DFT results

ZnSnBi₂ in I4̄2d, tetragonal by r2SCAN+rVV10 -> compression modulus 42 GPa